DFT results

Calculations on the nitrogen–vacancy pair moving on the oxygen sublattice in ferroelectric orthorhombic hafnia (path: the lowest for long-range travel along one line, charge +1) with DFT (PBEsol) (remark: a rival form or path lies close; not checked against measurements) yield a lowest principal value of the saddle's elastic dipole less the ground state's orientation average (positive if it expands the crystal) of -12.1 eV, a middle principal value of the saddle's elastic dipole less the ground state's orientation average (positive if it expands the crystal) of 7.8 eV and a highest principal value of the saddle's elastic dipole less the ground state's orientation average (positive if it expands the crystal) of 11.2 eV.
With HSE06 hybrid DFT, we obtain for the carbon-hydrogen pair (C<sub>i</sub>–H<sub>i</sub>) in 4H-silicon carbide (4H polytype, charge 0, spin 1/2, about Cs symmetry, nucleus: H with 1 C at 1.09 Å, part of the defect, 2.04 Å from the atom with the most spin) an isotropic ¹H hyperfine coupling a of -6.22 MHz, an axial ¹H hyperfine coupling b (A∥ = a + 2b) of 3.58 MHz, a net spin on the atom (in its Voronoi cell) of 0.005 electrons, a net s spin on the atom (in its PAW sphere) of -0.001 electrons and a net p spin on the atom (in its PAW sphere) of 0.001 electrons.
With HSE06 on r²SCAN+rVV10 geometries, we obtain for a free-standing (110) film of 2 cation layers cut from non-polar orthorhombic (Pbcn) ZrO2 (indexed on a 5.0 × 5.6 × 5.2 Å cell, bare, held to its symmetry) (remark: this method missed its lab check; the Pbcn crystal isn't quite a minimum; keeps its phase only while its symmetry is held; the k-mesh can miss a band edge) an ionisation energy (from the bulk band edge, mean of both faces) of 7.40 eV.
With LC-ωPBE-D3(BJ)/SMD//B3LYP-D4 with no outer waters, we obtain for the aqueous conversion of [Zn(CH5N)(H2O)5]²⁺ (octahedral, singlet, ligand bound by 1 amine N) to [Zn(CH5N)(H2O)3]²⁺ (tetrahedral, singlet, ligand bound by 1 amine N) (balanced by liquid water; ligand, in any protonation state: methylamine) (remark: not checked against measurements) a standard Gibbs energy change at 25 °C of 4.4 kJ/mol.
Calculations on the band of the O-H stretch of OH bonded to Si (2 modes per cell) at the reacting site before the step O-H* + SiMe2(NMe2)2 → O-SiMe(NMe2)2* + CH4 on a-SiO<sub>2</sub> surface at a coverage of 4.1 OH/nm² (simulation cell of 1.5 nm²) with r²SCAN+rVV10 (remark: not checked against measurements; one small patch, and a learned potential made the glass) yield an infrared intensity (per cell, field normal to the surface) of 65 km/mol.
With r2SCAN meta-GGA, we obtain for an O atom (bonded to 1 In and 3 Zn; 3.79 Å from the defect) at an O vacancy holding two H (charge 0; as two H on metals; the missing O was bonded to 2 In and 1 Zn; nearest metals In at 2.1 Å, In at 2.5 Å, Zn at 2.5 Å, Zn at 2.6 Å and Zn at 3.7 Å) in a-InGaZnO<sub>4</sub> (low density, 4.75 g/cc) (remark: such values missed their lab check; a learned potential made the glass) a quadrupole coupling C_Q of ¹⁷O of 0.60 MHz and a field-gradient asymmetry η of 0.61.
With B2GP-PLYP-D3(BJ)//ωB97X-D3(BJ), we obtain for gaseous MnBr(CO)5 (name: bromopentacarbonylmanganese) (remark: not checked against measurements; the double hybrid and the other functionals disagree) a vertical ionization energy of 9.53 eV.
Calculations on gaseous V(SiH3)Cl3 (name: trichloro(silyl)vanadium) with CCSD(T)//ωB97X-D3(BJ) (remark: not checked against measurements; a large triples correction) yield a vertical ionization energy of 8.62 eV.